Computed values

GaBN2 (space group #115); B3LYP (remark: doubtful: the cell and its end members may not have kept one structure); ΔE_mix vs. F-43m GaN and F-43m BN 375.5 meV per atom
Ga3BN4 (space group #215); LDA (remark: doubtful: it includes the strain energy of another functional's geometry); ΔE_mix vs. F-43m GaN and F-43m BN 190.7 meV per atom